Mg₅S₄Te in I4̄ by DFT-PBEsol → static relative permittivity 7
yttrium oxyorthogermanate (Y₂GeO₅) in Cmc2₁, biaxial ε_∥ = +2%, (001) plane by DFT-r2SCAN → static relative permittivity 14
Li₄HF₃ in Pm3̄m by DFT-PBEsol → static relative permittivity 10
FrNa2AsS4 in I-42m by DFT-PBEsol → static relative permittivity 7